Simulation summary

Bi$_{2}$Ge$_{3}$O$_{9}$ in P6$_{3}$/m, hexagonal / r2SCAN meta-GGA / Bi phonon band center: 106 1/cm / Ge phonon band center: 300 1/cm / O phonon band center: 444 1/cm
TaIrZnO$_{6}$ in P4$_{2}$nm, tetragonal / r2SCAN meta-GGA / Zn phonon band center: 171 1/cm / Ir phonon band center: 204 1/cm / Ta phonon band center: 152 1/cm / O phonon band center: 457 1/cm